| compound | system | functional | Bader charge on Sc for defect charge state q = 0 [e] |
|---|---|---|---|
| cubic BN | Sc_{B} | r2SCAN | 1.76 |